Computed values

With HSE06@PBE, we obtain for Zr<sub>2</sub>HfGeSi<sub>2</sub>N<sub>8</sub> [Cm, No. 8] a computed band gap of 1.47 eV.
With GFN1-xTB (tight binding), we obtain for AlGaP2 [P-4m2] (-2.25% uniaxial strain along [110]) an energy relative to the unstrained cell of 2.351 meV/atom and a uniaxial stress, positive in tension of -1.505 GPa.